Computed values

[r²SCAN+rVV10] single Y atom on unsupported 1H-phase MoSe2 monolayer with a pore left by removing one Mo and its full shell of six Se, activated state for permeation through the membrane: vertical distance from the sheet midplane = 0.62 Å, electrons lost by Y according to Bader charge analysis = 1.77 e, Hirshfeld spin moment of Y = 0.15 Bohr magnetons, total magnetic moment = 3 Bohr magnetons, d_min(Y–Se) = 2.99 Å, d_min(Y–Mo) = 3.23 Å
[r²SCAN+rVV10] one Br atom on free-standing graphene with a 21.8° tilt boundary of pentagons and heptagons, at the transition state for passing through (remark: bonds of the sheet break open): distance d from the membrane midplane = 0.08 Å, atoms-in-molecules (Bader) charge of the bromine atom = 0.56 e, magnetic moment in the PAW sphere of Br = 0.00 Bohr magnetons, minimum Br(guest)–C(sheet) distance = 1.90 Å, maximum displacement of the membrane atoms = 2.14 Å, distortion energy of the sheet = 12.00 eV
[r²SCAN+rVV10] one H atom on free-standing monolayer 1H-WSe2 with two Se vacancies, one in each face and as close as they can be, at the transition state for passing through: distance d from the membrane midplane = 0.00 Å, atoms-in-molecules (Bader) charge of the hydrogen atom = -0.68 e, magnetic moment in the PAW sphere of H = 0.00 Bohr magnetons, minimum H(guest)–W(sheet) distance = 1.79 Å, maximum displacement of the membrane atoms = 0.27 Å, distortion energy of the sheet = 0.72 eV
[r²SCAN+rVV10] single Cd atom on freestanding 1H-phase MoTe2 monolayer with two Te vacancies on opposite faces at nearest sites, at its most stable site (remark: at its deepest site the atom has taken the place of one Mo, which it pushed off): vertical distance from the sheet midplane = 0.58 Å, electrons lost by Cd according to Bader charge analysis = 0.19 e, Hirshfeld spin moment of Cd = 0.00 Bohr magnetons, total magnetic moment = 0.0 Bohr magnetons, d_min(Cd–Mo) = 2.77 Å
[r²SCAN+rVV10] one Pb atom on free-standing monolayer 1H-WSe2 with two neighbouring empty Se columns, at the transition state for passing through: vertical distance from the sheet midplane = 0.91 Å, electrons lost by Pb according to Bader charge analysis = -0.08 e, Hirshfeld spin moment of Pb = 0.00 Bohr magnetons, total magnetic moment = 0.0 Bohr magnetons, d_min(Pb–W) = 2.60 Å, E_def of the sheet = 3.25 eV
[r²SCAN+rVV10] one F atom on free-standing monolayer h-BN with a vacancy cluster of one N and its three nearest neighbours, as landed (remark: bonds of the sheet break open): distance d from the membrane midplane = 1.14 Å, atoms-in-molecules (Bader) charge of the fluorine atom = -0.84 e, magnetic moment in the PAW sphere of F = 0.00 Bohr magnetons, minimum F(guest)–B(sheet) distance = 1.35 Å, maximum displacement of the membrane atoms = 1.28 Å, total spin magnetic moment = 1 Bohr magnetons
[r²SCAN+rVV10] free-standing monolayer 1H-MoS2 at 6% biaxial tension with two S vacancies, one in each face and as close as possible, plus one adsorbed In atom, adsorbed state, relaxed (remark: this method missed its lab check): vertical distance from the sheet midplane = 1.57 Å
[r²SCAN+rVV10] one He atom on free-standing graphene with a divacancy whose 4 rim atoms each carry one H, physically adsorbed: distance d from the membrane midplane = 2.58 Å, radial distance from the surface normal through the defect centre = 1.65 Å, atoms-in-molecules (Bader) charge of the helium atom = 0.00 e, minimum He(guest)–H(sheet) distance = 2.83 Å, minimum He(guest)–C(sheet) distance = 3.30 Å, maximum displacement of the membrane atoms = 0.00 Å